Simulation summary

With DFT (PBEsol), we obtain for Mg2Cd2ZnTe5 (space group R3m) a B_0 of 40 GPa. Calculations on In4NAs2Bi (space group R3m) with DFT (PBEsol) yield a B_0 of 54 GPa. With DFT (PBEsol), we obtain for Ag2SrBaSb2 (space group P-3m1) a B_0 of 47 GPa. With MACE-MPA-0 (machine-learned potential), we obtain for Cd2Sn2SSe3 (space group R3m) a B_0 of 53 GPa. Calculations on ZnAuY2 (space group P4/mmm) with MACE-MPA-0 (machine-learned potential) yield a B_0 of 69 GPa. Calculations on AlZnHf4N2 (space group P-6m2) with SevenNet-0 (machine-learned potential) yield a B_0 of 143 GPa. Calculations on CuPt8 (space group I4/mmm) with DFT (PBEsol) yield a B_0 of 276 GPa. Calculations on Hg3MgSe4 (space group P-43m) with DFT-LDA yield a B_0 of 56 GPa. With DFT (PBEsol), we obtain for AlTlNP (space group Pmc2_1) a B_0 of 95 GPa. Calculations on AlIn6Sb7 (space group I-4m2) with PET-MAD-S 1.6 (machine-learned potential) yield a B_0 of 45 GPa. With PET-MAD-S 1.6 (machine-learned potential), we obtain for Ca2CdZnSe4 (space group Amm2) a B_0 of 43 GPa. With PET-OMat-S (machine-learned potential), we obtain for Ru4NiAl5 (space group P4/mmm) a B_0 of 185 GPa.